First-principles data

When a Ga atom (bonded to 4 O; 3.78 Å from the defect) at an O vacancy (charge +2; the missing O was bonded to 1 In and 2 Ga; nearest metals Ga at 2.2 Å, In at 2.6 Å, Ga at 3.0 Å, Zn at 3.4 Å and In at 3.5 Å) in a-InGaZnO (In:Ga:Zn = 1:3:2) is calculated with HSE06 on r2SCAN geometries (remark: such values missed their lab check; a learned potential made the glass; includes a lasting rearrangement of the glass), the quadrupole coupling C_Q of ⁷¹Ga is -7.7 MHz.

We ran B3LYP-D4/C-PCM with no outer waters on [Cu(C3H4N2)(OH)](aq) (linear, singlet, ligand bound by 1 ring N, protonated at ring N; ligand, in any protonation state: pyrazole) and found that its bond length from Cu to the ligand's ring N is 1.887 Å and its bond length from Cu to hydroxide is 1.841 Å.

We ran transition-state theory on PBE0-D3(BJ) on the gas-phase reaction Mo(OMe)4 → MoH(OMe)3 + HCHO (remark: not checked against measurements; the saddle lies below the separated products; a ground state's spin is unsure; the products need a change of spin) and found that its log10 of the high-pressure rate constant in s⁻¹ (200 °C) is 3.0, its log10 of the high-pressure rate constant in s⁻¹ (300 °C) is 4.8 and its log10 of the high-pressure rate constant in s⁻¹ (400 °C) is 6.1.

When the gas-phase dissociation Hf(OMe)4(AsH3)⁺ (rearranged) → Hf(OMe)3(AsH3) + OCH3⁺ (rearranged) is calculated with ωB97M-V//ωB97X-D3(BJ) (remark: not checked against measurements), the dissociation energy at 0 K is 4.99 eV.

When the reaction cyclo[CH(CH2CH3)CH2CH2CH2CH2]* → cyclo[C(CH2CH3)CH2CH2CH2CH2]* + H* on Si-terminated NiSi2(111) is calculated with harmonic transition-state theory on RPBE//rev-vdW-DF2 (remark: the reactant is unbound in this method, so this means little), the log10 of the forward rate constant in s⁻¹ (200 °C) is -7.1, the log10 of the forward rate constant in s⁻¹ (300 °C) is -3.7 and the log10 of the forward rate constant in s⁻¹ (400 °C) is -1.4.

We ran HSE06 on As1 Cd4 Cu7 (Pnnm, #58) (crystal structure from r2SCAN, cell edges c, a, b in order of increasing length) and found that its ballistic conductance per area (across the (001) plane) is 0.409 ×10¹⁵ S/m², its ballistic conductance per area (across the (100) plane) is 0.377 ×10¹⁵ S/m², its ballistic conductance per area (across the (010) plane) is 0.417 ×10¹⁵ S/m², its ballistic conductance per area (across the (110) plane) is 0.393 ×10¹⁵ S/m², its ballistic conductance per area (across the (101) plane) is 0.400 ×10¹⁵ S/m² and its ballistic conductance per area (across the (011) plane) is 0.419 ×10¹⁵ S/m².

When an O atom (bonded to 3 In and 1 Zn; 3.57 Å from the defect) at interstitial H (charge -1; as a hydroxyl; nearest metals Zn at 2.2 Å, In at 2.4 Å, In at 2.6 Å, In at 2.7 Å and Ga at 3.0 Å) in amorphous In-Ga-Zn oxide (In:Ga:Zn = 3:1:2) is calculated with LAK on r2SCAN geometries (remark: such values missed their lab check; a learned potential made the glass; metals trap two of the electrons, and in HSE06 such forms are almost never as stable as charge +1), the quadrupole coupling C_Q of ¹⁷O is 2.36 MHz.

We ran ωB97M-V/SMD//B3LYP-D4 on the second intermediate in the aqueous cleavage of the W-O bond of WO2(OH)-OWO2OH (a cluster model of WO3) by Cl⁻ (3 further explicit waters, etchant at 1 mol/L, a path on which the metal first binds the new group; at this point: with the bond whole and a new group other than water on the metal) and found that its W-O Wiberg bond order (bond to the leaving group) is 0.21, its intrinsic atomic orbital charge on the central W is 1.95 e, its intrinsic atomic orbital charge on the leaving O is -0.82 e and its W-Cl Wiberg bond order (new bond) is 0.58.

We ran r2SCAN+rVV10 on the 4H polytype of SrZrO3 (relaxed to zero stress, P31c symmetry) (remark: not checked against measurements; the 4H hexagonal cell's phonons weren't tested) and found that its mean bond length of Sr is 2.558 Å, its effective coordination number of Sr is 5.6, its mean bond length of Zr is 2.102 Å and its effective coordination number of Zr is 5.9.

We ran harmonic transition-state theory on r2SCAN+rVV10//rev-vdW-DF2 on the reaction RhH(PF3)2* → RhH(PF3)* + PF3* on Si-terminated MnP-type RhSi(011) (axes b < a < c) (remark: the same calculation in rev-vdW-DF2 missed its lab check on barriers) and found that its log10 of the forward rate constant in s⁻¹ (200 °C) is -2.7, its log10 of the forward rate constant in s⁻¹ (300 °C) is 0.1, its log10 of the forward rate constant in s⁻¹ (400 °C) is 2.0 and its log10 of the backward rate constant in s⁻¹ (300 °C, per site at unit coverages) is 3.2.

We ran LC-ωPBE-D3(BJ)/SMD//B3LYP-D4 on the H3PO4-mediated splitting of the Y–O bond in the Y(OH)2(H2O)-OSi(OH)3 cluster model of yttrium silicate in aqueous media (3 additional explicit waters, etchant concentration 1 mol/L, via initial coordination of the entering group to the metal) (remark: this method missed its lab check; in ωB97M-V/SMD it lies below a neighboring minimum, so is no barrier from that side; includes the metal's uptake of water; the metal may hold too few waters; forms with a further bridge, which can be much lower, were left out) and found that its Gibbs energy of the third transition state relative to the separated reactants (Y-O breaks, 25 °C) is -104.6 kJ/mol.

When manganese diffusion along the Σ5 (210)[001] symmetric tilt grain boundary in fcc copper is calculated with r2SCAN (remark: this method missed its lab check), the migration barrier of the pair of substitutional Mn and a vacancy on Cu sites (along [001]) is 1.00 eV, the migration barrier of the pair of substitutional Mn and a vacancy on Cu sites (along [1-20]) is 1.00 eV, the migration barrier of the Mn interstitial or interstitialcy (along [001]) is 1.15 eV and the migration barrier of the Mn interstitial or interstitialcy (along [1-20]) is 1.32 eV.

When the reaction MoCl5 → MoCl4* + Cl* at a full inhibitor layer of acetylacetone (enol) (bound by Hacac + OH* → C5H7O2* + H2O; 2.8 per nm²), less one molecule per cell, on wurtzite CoO(0001) with 5.7 bridging OH per nm² (a model of cobalt's native oxide) (1.40 nm² cell, gas at 10 Pa) is calculated with transition-state theory on r2SCAN+rVV10 (remark: not checked against measurements; a product has no bond to the surface, and might desorb; a surface atom is drawn up, over an unknown barrier; the product can fall back, so it assumes a further step that takes 1 s; with estimated vibrations), the log10 of the net rate per site in s⁻¹, ignoring competing reactions (250 °C) is -10.2, the log10 of the net rate per site in s⁻¹, ignoring competing reactions (400 °C) is -7.8 and the log10 of the net rate per site in s⁻¹, ignoring competing reactions (550 °C) is -6.3.

We ran scalar-relativistic CCSD(T) on the isolated neutral Zn–Pt diatomic system (lowest-lying state found, measured from the free-atom dissociation limit) (remark: not checked against measurements; lacks spin-orbit coupling, which matters here) and found that its interaction energy (1.6 Å apart) is 9.076 eV, its interaction energy (1.8 Å apart) is 1.852 eV and its interaction energy (2 Å apart) is -0.804 eV.

We ran r2SCAN+rVV10 on methanesulfonic acid adsorbed on bare ruthenium(0001) (1.01 nm² supercell) (remark: a lower, reacted state exists) and found that its shortest distance from the molecule's O to the surface's Ru is 2.29 Å, its elongation of the molecule's most stretched O-H bond on adsorption is 6 % and its net Bader charge of the adsorbed molecule is -0.06 e.

When the gas-phase dissociation GeH(OMe)2⁺ → GeH(OMe) + OCH3⁺ (rearranged) is calculated with ωB97M-V//ωB97X-D3(BJ) (remark: not checked against measurements), the dissociation energy at 0 K is 2.17 eV.

When the initial uptake of MoO2Cl2 with no inhibitor on bare TiSi2(001) (C54 phase) vs OH-terminated amorphous HfO2 (6.7 groups/nm²) (precursor pressure of 10 Pa) is calculated with transition-state theory on rev-vdW-DF2//r2SCAN+rVV10 (no better than guessing on published processes) (remark: this method missed its lab check on sticking probabilities; first steps on ideal surfaces, not a film's selectivity; one patch of a glass that a learned potential made; the slab has a lower form; this approach missed its lab check on selectivity; uptake on TiSi2(001) may be too high), the log10 of the uptake rate on TiSi2(001) over that on HfO2 (250 °C) is 0.0, the log10 of the uptake rate on TiSi2(001) over that on HfO2 (400 °C) is 0.1 and the log10 of the uptake rate on TiSi2(001) over that on HfO2 (550 °C) is 0.4.

We ran ωB97M-V/C-PCM//B3LYP-D4 on the oxidative reaction of CH3C(O)OOH with the Si–H bond of Si(SiH3)3–H (a molecular model of silicon) in aqueous medium (3 additional explicit water molecules, 1 M etchant, single-step oxidation) (remark: this method missed its lab check; B3LYP-D4 and ωB97M-V disagree, so the saddle may be misplaced; probably too high, as this functional overestimates saddles with a long O-O bond) and found that its Gibbs energy barrier at 25 °C (largest rise from the reactants or any minimum reached first) is 149.4 kJ/mol and its log10 of the Eyring rate per bond in s⁻¹ (25 °C, 1 mol/L of etchant) is -13.4.

We ran r2SCAN+rVV10 on the reaction Al* + 3 F* + 3 HBr(g) → Al vacancy + AlBr3(g) + 3 HF(g) at a top Al atom (originally bonded to 3 F and 3 O) on fluorinated α-Al2O3(0001), θ(F) = 10.2 nm⁻² (rebuilt surface geometry, in-plane cell area 1.37 nm²) (remark: this method missed its lab check on which materials etch; the starting site has a lower form; the surface has many rebuilt forms, and lower ones may exist) and found that its overall reaction energy per atom removed is 5.40 eV.

We ran ωB97M-V//ωB97X-D3(BJ) on the gas-phase dissociation SnCl3(acac)⁺ → SnCl3⁺ + acac (acac: acetylacetonato) (remark: not checked against measurements) and found that its dissociation energy at 0 K is 2.82 eV.

We ran r2SCAN on interstitial C next to interstitial N in 4H-SiC (P63mc) (4H polytype, charge -1, C1 symmetry, local vibrational mode: the 6th highest of 7, in a phonon gap) (remark: its lab check passed, but had no case like this) and found that its harmonic wavenumber is 699 cm-1 and its harmonic wavenumber (¹⁵N in place of ¹⁴N at the defect's N) is 696 cm-1.

We ran LAK ΔSCF on r2SCAN geometries on an O atom (of a hydroxyl; neighbours Ga at 1.91 Å (which has 5 O), In at 2.16 Å (6 O); H at 0.979 Å; 0.98 Å from the defect) at interstitial H (charge +1; as a hydroxyl; nearest metals Ga at 2.4 Å, Ga at 2.7 Å, In at 2.7 Å, Zn at 2.8 Å and Ga at 2.9 Å) in a-InGaZnO (In:Ga:Zn = 2:3:1) (remark: a learned potential made the glass; without the cell's charged background, about 0.2 eV higher per unit of positive charge) and found that its core-level O 1s binding-energy shift (relative to its element's mean in the defect-free film) is 1.44 eV.

When an In vacancy with added 3 H near the interface of amorphous Al2O3 on bixbyite In2O3(001) (3.7 Å into the bixbyite In2O3 from interface 1) is calculated with HSE06 (remark: one site in one model; not checked against measurements), the binding energy (positive if bound) relative to 3 separate atoms of interstitial H 7.3 Å into the bixbyite In2O3 (Fermi level at the VBM of bixbyite In2O3) is -0.66 eV, the binding energy (positive if bound) relative to 3 separate atoms of interstitial H 7.3 Å into the bixbyite In2O3 (Fermi level at mid-gap of bixbyite In2O3) is 3.55 eV and the binding energy (positive if bound) relative to 3 separate atoms of interstitial H 7.3 Å into the bixbyite In2O3 (Fermi level at the CBM of bixbyite In2O3) is 5.11 eV.

We ran scalar-relativistic PBE0 on the isolated neutral He–Cu diatomic system (lowest-lying state found, measured from the free-atom dissociation limit) (remark: not checked against measurements) and found that its interaction energy (0.05 Å apart) is 11415.5 eV, its interaction energy (0.07 Å apart) is 7174.0 eV, its interaction energy (0.1 Å apart) is 4215.8 eV, its interaction energy (0.125 Å apart) is 2954.4 eV, its interaction energy (0.15 Å apart) is 2168.2 eV and its interaction energy (0.2 Å apart) is 1258.4 eV.

When H_i in amorphous InGaZnO4 with a low mass density of 5.53 g/cm³ is calculated with HSE06 (relaxed in HSE06) (remark: a learned potential made the glass; not checked against measurements; the RPA puts such levels lower in energy), the standard deviation over sites of the transition level (+1/-1, counting only the hydride at -1) is 0.18 eV.

When Co2 Si2 Y1 (I4/mmm, #139) is calculated with r2SCAN + spin-orbit coupling + Boltzmann transport (remark: the same calculation in r2SCAN missed its lab check), the phonon-limited resistivity at 295 K (along a) is 16.4 μΩ cm, the phonon-limited resistivity at 295 K (along c) is 7.96 μΩ cm and the phonon-limited resistivity at 295 K (averaged over directions) is 12.1 μΩ cm.

When the gas-phase ion-pair formation e⁻ + SnMe3(CH2SiMe3) → SnMe3⁻ + CH2SiMe3⁺ (rearranged) + e⁻ is calculated with PBE0-D3(BJ)//ωB97X-D3(BJ) (remark: not checked against measurements), the thermochemical threshold energy at 0 K is 7.85 eV.

We ran optB88-vdW//rev-vdW-DF2 on the reaction SiHF2* → SiHF* + F* on Si-terminated IrSi(011) (axes b < a < c) (remark: the same calculation in rev-vdW-DF2 missed its lab check; the saddle has no imaginary mode on a rigid slab; the barrier may be far too high, as the path may not begin at the reactant's lowest pose) and found that its activation barrier from the adsorbed reactant is 0.31 eV.

We ran r2SCAN on a Zn atom (bonded to 4 O; 2.54 Å from the defect) at an O vacancy (charge 0; the missing O was bonded to 1 In and 3 Zn; nearest metals In at 1.9 Å, Zn at 2.0 Å, Zn at 2.5 Å, Zn at 2.6 Å and Zn at 3.3 Å) in amorphous In-Zn oxide (In:Zn = 1:2) (remark: not checked against measurements; a learned potential made the glass; the structure isn't a minimum in HSE06; includes a lasting rearrangement of the glass; with the core hole its sign may differ) and found that its initial-state Zn 1s binding-energy shift (relative to its element's mean in the defect-free film) is 0.59 eV and its initial-state Zn 1s binding-energy shift (relative to the same atom without the defect) is 0.52 eV.

When the Cu–vacancy pair moving on the Au sublattice in Au (path: the lowest for long-range travel) is calculated with r2SCAN (remark: a rival form or path lies close; the same calculation in PBEsol missed its lab check), the migration volume (positive if pressure raises the barrier) is 2.9 Å³, the slope of the migration barrier with tensile biaxial strain in the (111) plane (minimum over orientations) is -22 meV/%, the slope of the migration barrier with tensile biaxial strain in the (111) plane (maximum over orientations) is -8 meV/%, the slope of the migration barrier with tensile strain under uniaxial stress along [100] (minimum over orientations) is -33 meV/% and the slope of the migration barrier with tensile strain under uniaxial stress along [100] (maximum over orientations) is 14 meV/%.

When the gas-phase dissociation Ta(O)Me2 → Ta(O)Me + CH3 is calculated with ωB97M-V//ωB97X-D3(BJ) (remark: not checked against measurements; spin-contaminated), the bond dissociation energy at 0 K is 3.37 eV.

We ran LAK on r2SCAN geometries on a Ga atom (bonded to 5 O; 3.98 Å from the defect) at interstitial H (charge -1; as a hydroxyl; nearest metals Ga at 2.4 Å, Ga at 2.4 Å, Ga at 2.8 Å, Ga at 3.2 Å and Ga at 3.4 Å) in amorphous Ga2O3 (remark: such values missed their lab check; a learned potential made the glass; metals trap two of the electrons, and in HSE06 such forms are almost never as stable as charge +1; includes a lasting rearrangement of the glass) and found that its quadrupole coupling C_Q of ⁷¹Ga is 22.3 MHz.